Calculated properties

wurtzite GaN in P63mc, Mn on Ga's site next to P on N's site, charge +1, spin 3/2, about Cs symmetry, nucleus: Ga with 3 N at 1.92 to 1.93 Å and 1 P at 2.25 Å, 3.72 Å from the atom with the most spin, mean of 2 alike by HSE (remark: the isotropic part lacks core polarization) => isotropic ⁶⁹Ga hyperfine coupling a 12.8 MHz, axial ⁶⁹Ga hyperfine coupling b (A∥ = a + 2b) 1.33 MHz